First-principles data

r²SCAN+rVV10 run on InSb2Se3 (space group P-3m1, no. 164) finished: opaque-surface solar absorptance α_sol = 55 %, daylight transmission at 10 nm thickness = 28 %, bandwidth of hyperbolic dispersion = 0.00 eV, average interband contribution to Im(ε) in the 800–2500 nm range = 6.5
DFT-r2SCAN run on Ag5PTe2S4 (space group Amm2, no. 38) finished: opaque-surface solar absorptance α_sol = 68 %, daylight transmission at 10 nm thickness = 56 %, bandwidth of hyperbolic dispersion = 0.54 eV, average interband contribution to Im(ε) in the 800–2500 nm range = 3.2